Formula & System & Method & Remark & Thermochemical threshold at 0 K [eV] \\
\hline
electron-impact production of H⁺ from gaseous WH with neutral W and 2 free electrons in the final state & - & ωB97M-V//ωB97X-D3(BJ) & not checked against measurements; a ground state's spin is unsure & 16.33 \\
B⁺ + F + 2e⁻ channel of gas-phase BF electron ionization & - & r2SCAN-D4//ωB97X-D3(BJ) & not checked against measurements & 16.49 \\
gas-phase dissociative electron attachment e⁻ + TaEtCl3 → TaCl3⁻ + C2H5 & - & r2SCAN-D4//ωB97X-D3(BJ) & not checked against measurements; a ground state's spin is unsure & 1.29 \\
gas-phase dissociative electron attachment e⁻ + GaBr3(PMe3) → GaBr3⁻ + PMe3 & - & ωB97M-V//ωB97X-D3(BJ) & not checked against measurements & -0.54 \\
dissociative ionization of gas-phase NbO$_2$ by electron impact to give NbO⁺ + O + 2e⁻ & - & r2SCAN-D4//ωB97X-D3(BJ) & not checked against measurements & 14.11 \\
dissociative electron attachment to gas-phase SnClI$_3$ yielding I⁻ and SnClI$_2$ & - & ωB97M-V//ωB97X-D3(BJ) & not checked against measurements & -0.69 \\
neutral loss of OH on electron ionization of gaseous SnCl$_2$(OH) (products: SnCl$_2$⁺ + OH + 2 e⁻) & - & CCSD(T)//ωB97X-D3(BJ) & not checked against measurements & 11.85 \\
gas-phase dissociative electron attachment e⁻ + dmbd → CH3C(CH2)C(CH2)2 + H⁻ & parent molecule: 2,3-dimethyl-1,3-butadiene & CCSD(T)//ωB97X-D3(BJ) & not checked against measurements & 3.14 \\